We ran DD-PBE0 on HSE06 geometries on the Sr–Sr complex (SrHf–SrHf) in ferroelectric orthorhombic hafnium(IV) oxide (charge -1, spin 1/2, about C1 symmetry, nucleus: Sr with 8 O at 2.31 to 3.12 Å, part of the defect, 3.35 Å from the atom with the most spin) (remark: the electron may be partly the host's own) and found that its ⁸⁷Sr QCC (eQV_zz/h) is -60.9 MHz and its local spin population from Voronoi analysis is 0.000 electrons.